DFT-PBEsol run on Fe7Pt [Im-3m] finished: electron phonon coupling lambda (carriers by spin, minority) = 0.34, transport electron phonon coupling (carriers by spin, minority) = 0.37